Calculated properties

| Compound | Space group | System | Theory | Remark | Result |
|---|---|---|---|---|---|
| tungsten disulphide | - | PKA on the S sublattice, 2H structure, 3-fold W coordination, 150 atoms per simulation cell, 0 K, r2SCAN+rVV10 lattice, initial velocity ≈3° from [000$\bar{1}$] and 128° from one of the atom's outgoing bond vectors, along a line missing the W 4.7 Å ahead by 0.2 Å, single 9.09 eV recoil event | r2SCAN molecular dynamics | - | primary knock-on atom (PKA) kinetic energy E$_{k}$ at a simulation time of 445.59 fs 0.67 eV; primary knock-on atom (PKA) kinetic energy E$_{k}$ at a simulation time of 663.22 fs 0.23 eV |
| hafnia | - | PKA on the O sublattice, monoclinic baddeleyite, a < b < c, β = 99°, PKA site CN = 3 (Hf), N = 192 atoms, T = 0 K, recoil angle ≈ 3° to [001] and 69° to a bonded neighbor's direction, O atom 2.6 Å ahead at impact parameter 1.0 Å, E$_{PKA}$ = 24.8 eV, one MD run | r2SCAN molecular dynamics | may be off, as a trajectory didn't conserve energy well | primary knock-on atom (PKA) kinetic energy E$_{k}$ at a simulation time of 2.6 fs 23.87 eV; primary knock-on atom (PKA) kinetic energy E$_{k}$ at a simulation time of 3.91 fs 22.90 eV; primary knock-on atom (PKA) kinetic energy E$_{k}$ at a simulation time of 5.9 fs 20.90 eV; primary knock-on atom (PKA) kinetic energy E$_{k}$ at a simulation time of 8.67 fs 17.57 eV; primary knock-on atom (PKA) kinetic energy E$_{k}$ at a simulation time of 12.44 fs 14.55 eV; primary knock-on atom (PKA) kinetic energy E$_{k}$ at a simulation time of 18.43 fs 7.55 eV |
| MoS2 | - | recoiling S atom, 2H polytype, bonded to 3 Mo, 150-atom cell at 0 K, at r2SCAN+rVV10's lattice, kicked along [-1 0.04 0.96 0.42], 4° from pointing at a bonded neighbour, on a line that passes 0.2 Å from the Mo atom 2.4 Å ahead, one trajectory after a recoil of 24.8 eV | r2SCAN molecular dynamics | - | primary knock-on atom (PKA) kinetic energy E$_{k}$ at a simulation time of 3.71 fs 22.53 eV; primary knock-on atom (PKA) kinetic energy E$_{k}$ at a simulation time of 5.69 fs 18.07 eV; primary knock-on atom (PKA) kinetic energy E$_{k}$ at a simulation time of 7.98 fs 9.11 eV; primary knock-on atom (PKA) kinetic energy E$_{k}$ at a simulation time of 12.42 fs 0.70 eV; primary knock-on atom (PKA) kinetic energy E$_{k}$ at a simulation time of 18.01 fs 7.18 eV; primary knock-on atom (PKA) kinetic energy E$_{k}$ at a simulation time of 26.3 fs 7.63 eV |
| gallium antimonide | F$\bar{4}$3m, No. 216 | PKA on the Sb sublattice, struck atom bonded to 4 Ga, 15.7 eV transferred, single event, 144 atoms per cell, 0 K, initial momentum along [0.17 -1 0.01], 48° off the direction to a bonded atom, Ga lying 4.8 Å downrange at a lateral offset of 1.8 Å | r2SCAN molecular dynamics | - | primary knock-on atom (PKA) kinetic energy E$_{k}$ at a simulation time of 862.52 fs 1.17 eV; primary knock-on atom (PKA) kinetic energy E$_{k}$ at a simulation time of 1289.81 fs 0.12 eV |
| IGZO | - | PKA on the O sublattice, layered Ga/Zn-ordered phase, b < a < c, coordinated to 1 Ga + 3 In, 182 atoms, T = 0 K, direction [-1 0.49 -0.37] at 60° to the closest bond, passing 0.8 Å from the Zn atom 3.7 Å along the path, one run at 20.6 eV recoil | r2SCAN molecular dynamics | may be off, as a trajectory didn't conserve energy well | primary knock-on atom (PKA) kinetic energy E$_{k}$ at a simulation time of 314.73 fs 0.03 eV; primary knock-on atom (PKA) kinetic energy E$_{k}$ at a simulation time of 468.48 fs 0.08 eV; primary knock-on atom (PKA) kinetic energy E$_{k}$ at a simulation time of 700.97 fs 0.04 eV |
| aluminum antimonide | F$\bar{4}$3m, No. 216 | PKA on the Al sublattice, individual trajectory, 144-atom cell, T = 0 K, struck atom bound to 4 Sb atoms and given 14.3 eV of kinetic energy, directed about 3° from [100] and 53° from the direction of a bonding partner, Sb atom 4.7 Å forward along the recoil axis at a lateral offset of 2.0 Å | r2SCAN molecular dynamics | - | primary knock-on atom (PKA) kinetic energy E$_{k}$ at a simulation time of 3.35 fs 13.85 eV; primary knock-on atom (PKA) kinetic energy E$_{k}$ at a simulation time of 5.62 fs 13.10 eV; primary knock-on atom (PKA) kinetic energy E$_{k}$ at a simulation time of 7.97 fs 12.12 eV; primary knock-on atom (PKA) kinetic energy E$_{k}$ at a simulation time of 11.68 fs 10.55 eV; primary knock-on atom (PKA) kinetic energy E$_{k}$ at a simulation time of 17.02 fs 9.15 eV; primary knock-on atom (PKA) kinetic energy E$_{k}$ at a simulation time of 24.03 fs 9.05 eV |
| disilicon dinitride oxide | - | PKA on the N sublattice, sinoite (c < b < a), bonded to 3 Si, 200-atom model, 0 K, kick ~3° from [010], 26° from aiming at a bonded neighbour, trajectory line 0.6 Å from the N atom 2.8 Å ahead, 27.1 eV knock-on, one trajectory | r2SCAN molecular dynamics | - | primary knock-on atom (PKA) kinetic energy E$_{k}$ at a simulation time of 2.33 fs 22.22 eV; primary knock-on atom (PKA) kinetic energy E$_{k}$ at a simulation time of 3.51 fs 15.79 eV; primary knock-on atom (PKA) kinetic energy E$_{k}$ at a simulation time of 5.45 fs 9.04 eV; primary knock-on atom (PKA) kinetic energy E$_{k}$ at a simulation time of 8.03 fs 10.22 eV; primary knock-on atom (PKA) kinetic energy E$_{k}$ at a simulation time of 11.82 fs 7.42 eV; primary knock-on atom (PKA) kinetic energy E$_{k}$ at a simulation time of 17.12 fs 5.21 eV |
| indium(III) phosphide | F$\bar{4}$3m, No. 216 | PKA on the P sublattice, 10.9 eV PKA bonded to 4 In, 144-atom supercell, 0 K, recoil along [0.75 0.4 1], 54° from the direction to a bonded neighbor, impact parameter 1.4 Å relative to the P atom 3.9 Å ahead, single trajectory | r2SCAN molecular dynamics | may be off, as a trajectory didn't conserve energy well | primary knock-on atom (PKA) kinetic energy E$_{k}$ at a simulation time of 435.84 fs 0.17 eV; primary knock-on atom (PKA) kinetic energy E$_{k}$ at a simulation time of 654.97 fs 0.13 eV; primary knock-on atom (PKA) kinetic energy E$_{k}$ at a simulation time of 978.46 fs 0.14 eV; primary knock-on atom (PKA) kinetic energy E$_{k}$ at a simulation time of 1465.35 fs 0.66 eV |
| silicon carbide | P6$_{3}$mc, No. 186 | PKA on the C sublattice, 4H, [-1 0.52 0.48 0.73] PKA from one of the symmetry-inequivalent sites, CN = 4 (Si), 192-atom box, 0 K, E$_{PKA}$ = 27.1 eV, 45° off a NN direction, impact parameter b = 0.9 Å for Si at 4.3 Å downrange, single run | r2SCAN molecular dynamics | - | primary knock-on atom (PKA) kinetic energy E$_{k}$ at a simulation time of 23.77 fs 4.39 eV; primary knock-on atom (PKA) kinetic energy E$_{k}$ at a simulation time of 35.57 fs 1.24 eV; primary knock-on atom (PKA) kinetic energy E$_{k}$ at a simulation time of 53.82 fs 0.76 eV; primary knock-on atom (PKA) kinetic energy E$_{k}$ at a simulation time of 81.29 fs 0.12 eV; primary knock-on atom (PKA) kinetic energy E$_{k}$ at a simulation time of 121.29 fs 0.20 eV; primary knock-on atom (PKA) kinetic energy E$_{k}$ at a simulation time of 182.94 fs 0.03 eV |
| boron nitride | - | PKA on the B sublattice, h-BN structure, bonded to 3 N, 192-atom cell, 0 K, r2SCAN+rVV10 lattice parameters, PKA direction [0.37 -1 0.63 0.62] in four-index notation, 58° off-bond, 0.6 Å impact parameter on the N atom 4.1 Å ahead, individual trajectory, recoil energy 39.1 eV | r2SCAN molecular dynamics | - | primary knock-on atom (PKA) kinetic energy E$_{k}$ at a simulation time of 2.13 fs 35.45 eV; primary knock-on atom (PKA) kinetic energy E$_{k}$ at a simulation time of 2.99 fs 33.30 eV; primary knock-on atom (PKA) kinetic energy E$_{k}$ at a simulation time of 4.8 fs 29.54 eV; primary knock-on atom (PKA) kinetic energy E$_{k}$ at a simulation time of 6.71 fs 26.12 eV; primary knock-on atom (PKA) kinetic energy E$_{k}$ at a simulation time of 10.36 fs 21.45 eV; primary knock-on atom (PKA) kinetic energy E$_{k}$ at a simulation time of 14.99 fs 12.74 eV |
| gallium(III) phosphide | F$\bar{4}$3m, No. 216 | PKA on the P sublattice, individual trajectory, 144-atom cell, T = 0 K, struck atom bound to 4 Ga atoms and given 14.3 eV of kinetic energy, directed about 3° from [$\bar{1}$$\bar{1}$$\bar{1}$] and 3° from the direction of a bonding partner, Ga atom 2.4 Å forward along the recoil axis at a lateral offset of 0.1 Å | r2SCAN molecular dynamics | the pseudopotentials are a few % off in the closest collision | primary knock-on atom (PKA) kinetic energy E$_{k}$ at a simulation time of 39.36 fs 3.72 eV; primary knock-on atom (PKA) kinetic energy E$_{k}$ at a simulation time of 59.81 fs 2.51 eV; primary knock-on atom (PKA) kinetic energy E$_{k}$ at a simulation time of 89.65 fs 0.10 eV; primary knock-on atom (PKA) kinetic energy E$_{k}$ at a simulation time of 131.03 fs 2.41 eV; primary knock-on atom (PKA) kinetic energy E$_{k}$ at a simulation time of 193.48 fs 0.07 eV; primary knock-on atom (PKA) kinetic energy E$_{k}$ at a simulation time of 293.54 fs 0.06 eV |
| ordered In$_{0.5}$Ga$_{0.5}$As | - | PKA on the In sublattice, CuAu-ordered zinc blende, PKA bonded to 4 As, 144-atom supercell, 0 K, recoil ≈3° off [001], 50° from the nearest bond direction, impact parameter 2.0 Å to the As atom 1.7 Å ahead, single trajectory at E$_{PKA}$ = 18.8 eV | r2SCAN molecular dynamics | - | primary knock-on atom (PKA) kinetic energy E$_{k}$ at a simulation time of 74.12 fs 6.85 eV; primary knock-on atom (PKA) kinetic energy E$_{k}$ at a simulation time of 112.09 fs 0.13 eV; primary knock-on atom (PKA) kinetic energy E$_{k}$ at a simulation time of 166.35 fs 0.01 eV; primary knock-on atom (PKA) kinetic energy E$_{k}$ at a simulation time of 254.4 fs 0.01 eV; primary knock-on atom (PKA) kinetic energy E$_{k}$ at a simulation time of 375.89 fs 0.02 eV; primary knock-on atom (PKA) kinetic energy E$_{k}$ at a simulation time of 563.39 fs 0.18 eV |
| GaN | P63mc | recoiling Ga atom, wurtzite structure, bonded to 4 N, 192-atom cell at 0 K, kicked along [0.91 -0.22 -0.69 -1], 48° from pointing at a bonded neighbour, on a line that passes 0.9 Å from the N atom 4.5 Å ahead, one trajectory after a recoil of 29.7 eV | r2SCAN molecular dynamics | - | primary knock-on atom (PKA) kinetic energy E$_{k}$ at a simulation time of 59.61 fs 0.82 eV; primary knock-on atom (PKA) kinetic energy E$_{k}$ at a simulation time of 87.02 fs 0.41 eV; primary knock-on atom (PKA) kinetic energy E$_{k}$ at a simulation time of 129.04 fs 0.10 eV; primary knock-on atom (PKA) kinetic energy E$_{k}$ at a simulation time of 195.19 fs 0.11 eV; primary knock-on atom (PKA) kinetic energy E$_{k}$ at a simulation time of 291.45 fs 0.09 eV; primary knock-on atom (PKA) kinetic energy E$_{k}$ at a simulation time of 433.42 fs 0.04 eV |